(1 0 0) Co2GeSi surface in P2_1, t_film = 4.5 Å by LDA (remark: doubtful: it includes the strain energy of another functional's geometry) => surface energy per unit area 1.86 J m⁻²